Calculated properties

Br6Cs2K3Rb (C2/m) / HSE06 / calculated band gap: 5.5 eV
CaSeO3 (P21/m) / r2SCAN + spin-orbit coupling / r2SCAN gap with the coupling: 3.91 eV